GGA-PBEsol run on TlCaSbBr2Cl4 (C2, no. 5) finished: E_f = -1.40 eV/atom